Formula  Case  Theory  Remark  Result
atomic I coadsorbed with a pre-existing O adlayer (17.0 atoms nm⁻²) on Si-terminated Mo3Si(110)  lateral cell area: 1.35 nm²  rev-vdW-DF2  the surface itself rearranges; the layer rearranges into a lower form than its reference; an adsorbed state may be short-lived; the layer has a lower arrangement that the search missed; the search may have missed a lower arrangement of the layer; may include a further rebuilding of the surface  net charge of the adsorbed species by Bader analysis -0.47 e; ΔΦ_ads -0.38 eV; maximum harmonic vibrational wavenumber of the adsorbate 168 cm-1
amorphous In-Ga-Zn-O (In:Ga:Zn = 3:2:1)  In atom (bonded to 5 O at 2.11 to 2.21 Å), defect-free quenched configuration #4  HSE06 on r2SCAN geometries  such values missed their lab check, which had only other elements; a learned potential made the glass; the sign means little, as η is near 1  ¹¹⁵In quadrupolar coupling constant C_Q 128 MHz